Computed values

Crystal, Case, Theory, Remark, Result
a-HfO2 with an OH site density of 6.7 sites/nm², "reaction MoCl5 → MoCl4* + Cl* at a full inhibitor layer of (dimethylamino)trimethylsilane (bound by SiMe3(NMe2) + H* → SiC3H9* + C2H7N; 2.5 per nm²), 1.19 nm² cell, gas at 10 Pa", transition-state theory on r2SCAN+rVV10, "not checked against measurements; one patch of a glass that a learned potential made; the product can fall back, so it assumes a further step that takes 1 s; with estimated vibrations", "log10 of the net rate per site in s⁻¹, ignoring competing reactions (250 °C) -15.9; log10 of the net rate per site in s⁻¹, ignoring competing reactions (400 °C) -15.4; log10 of the net rate per site in s⁻¹, ignoring competing reactions (550 °C) -15.1"
amorphous SiO2 with 4.1 OH per nm², "reaction [C4H12NSi]* + Ru(PhEt)(Et-chd) → [C4H12NSi]Ru(PhEt)* + Et-chd (Ru(PhEt)(Et-chd) = (1-ethyl-1,4-cyclohexadiene)(ethylbenzene)ruthenium) at a full inhibitor layer of bis(dimethylamino)dimethylsilane (bound by SiMe2(NMe2)2 + H* → SiC4H12N* + C2H7N; 2.1 per nm²), less one molecule per cell,, 1.45 nm² cell, gas at 10 Pa", transition-state theory on rev-vdW-DF2//r2SCAN+rVV10, "not checked against measurements; a spectator ligand has slipped on or left its metal; from a constrained structure, not a true saddle; one patch of a glass that a learned potential made; the reference layer relaxed to a lower form; the slab has a lower form; the true top may be higher; with estimated vibrations", "log10 of the net rate per site in s⁻¹, ignoring competing reactions (150 °C) -35.4; log10 of the net rate per site in s⁻¹, ignoring competing reactions (250 °C) -29.1; log10 of the net rate per site in s⁻¹, ignoring competing reactions (350 °C) -24.7"
bare W(110) surface, "reaction [C5H14NSi]* + Mo(NtBu)2(NMe2)2 → NMe2* + [C5H14NSi]Mo(NtBu)2(NMe2)* (Mo(NtBu)2(NMe2)2 = bis(tert-butylimido)bis(dimethylamido)molybdenum) at a full inhibitor layer of (dimethylamino)trimethylsilane (bound by SiMe3(NMe2) → SiC5H14N* + ½ H2; 2.0 per nm²), 1.48 nm² cell, gas at 10 Pa", transition-state theory on optB88-vdW//r2SCAN+rVV10, "not checked against measurements; its electronic state is in doubt; the product can fall back, so it assumes a further step that takes 1 s; with estimated vibrations", "log10 of the net rate per site in s⁻¹, ignoring competing reactions (150 °C) -21.4; log10 of the net rate per site in s⁻¹, ignoring competing reactions (250 °C) -18.6; log10 of the net rate per site in s⁻¹, ignoring competing reactions (350 °C) -17.7"
a-Al2O3 with an OH site density of 7.2 sites/nm², "reaction [C11H19O2]* + MoO2Cl2 → Cl* + [C11H19O2]MoO2Cl* at a full inhibitor layer of 2,2,6,6-tetramethyl-3,5-heptanedione (enol) (bound by Hthd + OH* → C11H19O2* + H2O; 1.8 per nm²), less one molecule per cell,, 1.11 nm² cell, gas at 10 Pa", transition-state theory on r2SCAN+rVV10, "not checked against measurements; in the adsorbed product the ligand only bridges to the surface; one patch of a glass that a learned potential made; the product can fall back, so it assumes a further step that takes 1 s; the slab has a lower form; with estimated vibrations", "log10 of the net rate per site in s⁻¹, ignoring competing reactions (250 °C) -6.1; log10 of the net rate per site in s⁻¹, ignoring competing reactions (400 °C) -6.0; log10 of the net rate per site in s⁻¹, ignoring competing reactions (550 °C) -7.3"
bare Ru(0001), "reaction Ru(chd)(CO)3 → C9H7O3Ru* + H* (by C-H scission; Ru(chd)(CO)3 = tricarbonyl(1,3-cyclohexadiene)ruthenium) at a full inhibitor layer of acetic acid (bound by AcOH → C2H3O2* + ½ H2; 7.6 per nm²), less one molecule per cell,, 1.57 nm² cell, gas at 10 Pa", transition-state theory on rev-vdW-DF2//r2SCAN+rVV10, "not checked against measurements; a product has no bond to the surface, and might desorb; assumes that the H is carried off; with estimated vibrations", "log10 of the net rate per site in s⁻¹, ignoring competing reactions (150 °C) -21.3; log10 of the net rate per site in s⁻¹, ignoring competing reactions (250 °C) -18.0; log10 of the net rate per site in s⁻¹, ignoring competing reactions (350 °C) -15.7"
bare Co(0001) surface, "reaction aniline → NHPh* + H* (by N-H scission), 0.84 nm² cell, gas at 10 Pa", transition-state theory on optB88-vdW//r2SCAN+rVV10, r2SCAN+rVV10 missed its lab check on sticking probabilities; assumes that the H is carried off, "log10 of the net rate per site in s⁻¹, ignoring competing reactions (150 °C) 4.3; log10 of the net rate per site in s⁻¹, ignoring competing reactions (250 °C) 4.4; log10 of the net rate per site in s⁻¹, ignoring competing reactions (350 °C) 4.3; log10 of the net rate per site in s⁻¹, ignoring competing reactions (450 °C) 4.3"
"amorphous Si3N4 with 4.3 NH2 and 4.3 NH per nm², carrying the product of N-H* + RuCp2 → N-Ru(C5H5)* + CpH", "reaction Ru(C5H5)* + H2 → RuH* + CpH, 1.16 nm² cell, gas at 10 Pa", transition-state theory on rev-vdW-DF2//r2SCAN+rVV10, "not checked against measurements; from a constrained structure, not a true saddle; its edge-sharing tetrahedra may be unusually reactive; one patch of a glass that a learned potential made; the reference surface relaxed to a lower form; the slab has a lower form; the surface rearranged as it relaxed; with estimated vibrations", "log10 of the net rate per site in s⁻¹, ignoring competing reactions (150 °C) -26.9; log10 of the net rate per site in s⁻¹, ignoring competing reactions (250 °C) -20.5; log10 of the net rate per site in s⁻¹, ignoring competing reactions (350 °C) -16.1; log10 of the net rate per site in s⁻¹, ignoring competing reactions (450 °C) -13.0"
bare TiN(100), "reaction MoF6 → MoF6* (between the inhibitors) at a full inhibitor layer of bis(dimethylamino)dimethylsilane (bound by SiMe2(NMe2)2 → SiC4H12N* + C2H6N*; 1.1 per nm²), less one molecule per cell,, 1.78 nm² cell, gas at 10 Pa", transition-state theory on rev-vdW-DF2//r2SCAN+rVV10, "not checked against measurements; a lower path may exist; from a constrained structure, not a true saddle; the top may be a constrained point on the way into the layer; with estimated vibrations", "log10 of the net rate per site in s⁻¹, ignoring competing reactions (250 °C) -15.8; log10 of the net rate per site in s⁻¹, ignoring competing reactions (400 °C) -9.1; log10 of the net rate per site in s⁻¹, ignoring competing reactions (550 °C) -4.7"
Cu2O(100) slab with 5.6 bridge-bonded OH per nm² (native Cu oxide model), "reaction O-H* + Ru(tmm)(CO)3 → O-Ru(CO)3(tmm·H)* (Ru(tmm)(CO)3 = tricarbonyl(trimethylenemethane)ruthenium) at a full inhibitor layer of butanethiol (bound by BuSH + OH* → C4H9S* + H2O; 5.6 per nm²), less one molecule per cell,, 1.43 nm² cell, gas at 10 Pa", transition-state theory on r2SCAN+rVV10, "not checked against measurements; from a constrained structure, not a true saddle; the final products' energy is unknown; with estimated vibrations", "log10 of the net rate per site in s⁻¹, ignoring competing reactions (150 °C) -47.2; log10 of the net rate per site in s⁻¹, ignoring competing reactions (250 °C) -38.3; log10 of the net rate per site in s⁻¹, ignoring competing reactions (350 °C) -32.3"
hydroxylated monoclinic ZrO2 (-111) surface with a bridging OH density of 4.5 nm⁻², "reaction O-H* + Ru(tmm)(CO)3 → O-Ru(CO)3(tmm·H)* (Ru(tmm)(CO)3 = tricarbonyl(trimethylenemethane)ruthenium) at a full inhibitor layer of trimethoxy(propyl)silane (bound by Si(nPr)(OMe)3 + H* → SiC5H13O2* + CH4O; 2.3 per nm²), less one molecule per cell,, 1.33 nm² cell, gas at 10 Pa", transition-state theory on HSE06-D3(BJ)//r2SCAN+rVV10, "not checked against measurements; from a constrained structure, not a true saddle; the product can fall back, so it assumes a further step that takes 1 s; the true top may be higher; with estimated vibrations", "log10 of the net rate per site in s⁻¹, ignoring competing reactions (150 °C) -10.3; log10 of the net rate per site in s⁻¹, ignoring competing reactions (250 °C) -10.2; log10 of the net rate per site in s⁻¹, ignoring competing reactions (350 °C) -10.7"
bare Cu(111) surface, "reaction Ru(dmbd)(CO)3 → Ru(dmbd)(CO)2* + CO* (Ru(dmbd)(CO)3 = tricarbonyl(2,3-dimethylbutadiene)ruthenium) at a full inhibitor layer of butanethiol (bound by BuSH → C4H9S* + ½ H2; 6.1 per nm²), less one molecule per cell,, 1.48 nm² cell, gas at 10 Pa", transition-state theory on r2SCAN+rVV10, "not checked against measurements; a higher saddle may lie on the way; from a constrained structure, not a true saddle; the inhibitors move aside, over an unknown barrier; the product can fall back, so it assumes a further step that takes 1 s; the top may be a constrained point on the way into the layer; with estimated vibrations", "log10 of the net rate per site in s⁻¹, ignoring competing reactions (150 °C) -28.5; log10 of the net rate per site in s⁻¹, ignoring competing reactions (250 °C) -25.1; log10 of the net rate per site in s⁻¹, ignoring competing reactions (350 °C) -23.7"
"Si0.5Ge0.5(100)-(2×1), with one H on each dimer atom", "reaction Si-H* + SiHCl3 → Si-Cl* + SiH2Cl2, 1.22 nm² cell, gas at 10 Pa", transition-state theory on r2SCAN+rVV10, this method missed its lab check on sticking probabilities; one random arrangement of the alloy; with estimated vibrations, "log10 of the net rate per site in s⁻¹, ignoring competing reactions (150 °C) -15.3; log10 of the net rate per site in s⁻¹, ignoring competing reactions (250 °C) -12.3; log10 of the net rate per site in s⁻¹, ignoring competing reactions (350 °C) -10.3; log10 of the net rate per site in s⁻¹, ignoring competing reactions (450 °C) -8.8"
amorphous WO3 with 4.1 OH/nm² (model of the native oxide on W), "reaction O-H* + MoOF4 → O-MoOF3* + HF, 1.46 nm² cell, gas at 10 Pa", transition-state theory on rev-vdW-DF2//r2SCAN+rVV10, this method missed its lab check on sticking probabilities; an unconfirmed saddle; an upper limit; one patch of a glass that a learned potential made; with estimated vibrations, "log10 of the net rate per site in s⁻¹, ignoring competing reactions (150 °C) 3.1; log10 of the net rate per site in s⁻¹, ignoring competing reactions (250 °C) 2.9; log10 of the net rate per site in s⁻¹, ignoring competing reactions (350 °C) 2.7; log10 of the net rate per site in s⁻¹, ignoring competing reactions (450 °C) 2.5"
bare Mo(110) surface, "reaction [C5H14NSi]* + Hf(NMe2)4 → NMe2* + [C5H14NSi]Hf(NMe2)3* (Hf(NMe2)4 = tetrakis(dimethylamido)hafnium) at a full inhibitor layer of (dimethylamino)trimethylsilane (bound by SiMe3(NMe2) → SiC5H14N* + ½ H2; 2.0 per nm²), 1.54 nm² cell, gas at 10 Pa", transition-state theory on optB88-vdW//r2SCAN+rVV10, not checked against measurements; with estimated vibrations, "log10 of the net rate per site in s⁻¹, ignoring competing reactions (150 °C) -26.9; log10 of the net rate per site in s⁻¹, ignoring competing reactions (250 °C) -23.0; log10 of the net rate per site in s⁻¹, ignoring competing reactions (350 °C) -20.2"
bare C54-TiSi2(001), "reaction [C4H9O3P]H* + Hf(NMe2)4 → [C4H9O3P]Hf(NMe2)3* + HNMe2 (Hf(NMe2)4 = tetrakis(dimethylamido)hafnium) at a full inhibitor layer of butylphosphonic acid (bound by BuPO3H2 → PC4H10O3* + H*; 3.8 per nm²), less one molecule per cell,, 1.57 nm² cell, gas at 10 Pa", transition-state theory on r2SCAN+rVV10, "not checked against measurements; a chelated product may be lower; from a constrained structure, not a true saddle; the slab has a lower form; the true top may be higher; with estimated vibrations", "log10 of the net rate per site in s⁻¹, ignoring competing reactions (150 °C) -1.0; log10 of the net rate per site in s⁻¹, ignoring competing reactions (250 °C) -2.2; log10 of the net rate per site in s⁻¹, ignoring competing reactions (350 °C) -3.0"